Computed values

r2SCAN+rVV10 predicts that MnGa2 (P4/mmm) has a compression modulus of 92 GPa.
r2SCAN meta-GGA gives CaNi47Cu16 (I4/mmm) a formation energy of 0.08 eV per atom.
the study of doping limits (r2SCAN, against HSE06's band edges) gives pyrochlore indium germanate an n-type dopability limit below the conduction-band minimum (CBM) of -0.88 eV, a p-type doping limit above the VBM of 1.54 eV and a lower of the n-type and p-type doping limits of -0.88 eV.
r2SCAN meta-GGA predicts that the (112) surface of ThCu2Ge2 (I4/mmm) has a vacuum work function of 4.32 eV.
band alignment (HSE06, as a correction to r2SCAN) predicts that ZrSi2O6(110) (C2/c, no. 15) (remark: about 1.4 eV more on a face of like energy) has a HSE06 valence band offset (hole barrier) from InP of 2.64 eV.
DFT (PBEsol) gives UCo2 (Fd-3m) a compression modulus of 222 GPa. As measured, it has a bulk modulus of 157.5 GPa.
r2SCAN meta-GGA gives TmNi2Ge2 (I4/mmm, no. 139) a density of 9.23 g cm⁻³, an energy relative to competing phases of -34 meV atom⁻¹ and a Fermi-level density of states of 0.59 per eV per atom.
r2SCAN meta-GGA predicts that ZrSb(10-11) (P6_3/mmc, no. 194) has a surface energy σ of 1.04 J/m².
r2SCAN meta-GGA predicts that Zr8Pd3In (P4/mmm, no. 123) has a density of 7.77 g cm⁻³, an energy relative to competing phases of 24 meV atom⁻¹, an E_coh per atom of 5.45 eV per atom and a Fermi-level density of states of 0.73 per eV per atom.
DFT (PBEsol) gives stannite-type Cu2HgSnTe4 a shear modulus G of 19 GPa and an E-modulus of 52 GPa.
r2SCAN meta-GGA predicts that Mn2Fe3Al3(10-2) (Cm, no. 8) has a surface energy σ of 1.89 J/m².
r2SCAN meta-GGA predicts that zinc pyrovanadate (Fd-3m, no. 227) has a magnetic moment of 0.00 μ_B/atom.
r2SCAN meta-GGA predicts that Co14Al (P4_2/mnm, no. 136) has a density of 8.56 g cm⁻³, an energy relative to competing phases of 94 meV atom⁻¹, an E_coh per atom of 4.63 eV per atom and a Fermi-level density of states of 0.92 per eV per atom.
r2SCAN meta-GGA gives langasite-type La3Ga5SnO14(10-10) a surface energy σ of 1.32 J/m².
r2SCAN meta-GGA gives Sc4TiN5 (I4/mmm) a density of 4.52 g cm⁻³, an energy relative to competing phases of 15 meV atom⁻¹, an E_coh per atom of 6.60 eV per atom and a Fermi-level density of states of 0.15 per eV per atom.
r2SCAN+rVV10 gives Sc2BC2 (I4/mmm, no. 139) a magnetic moment of 0.00 μ_B/atom.